Simulation summary

Q: What does LDA give for Ba3Sr3S2Se4 [Cm] (remark: doubtful: it includes the strain energy of another functional's geometry)?
A: The ΔE_mix vs. P-3m1 Ba3SSe2 and P-3m1 Sr3SSe2 is 22.09 meV atom⁻¹.